- Sr6AlGaO2 (Fm-3m): WC (remark: doubtful: it includes the strain energy of another functional's geometry) enthalpy of mixing ΔH_mix from the Pm3̄m end members Sr₃GaO and Sr₃AlO 0.491 meV atom⁻¹